{"compound": "CaMgS2", "space_group": "P4/mmm", "system": "+3.6% (001) biaxial strain, out-of-plane dimension fixed", "method": "HSE06+BSE", "refractive index at 589 nm including excitonic effects": 2.608}
{"compound": "YScInN3", "space_group": "P3m1", "system": "(0001)-plane biaxial strain: -3%", "method": "HSE06 hybrid DFT", "calculated band-gap energy [eV]": 1.90}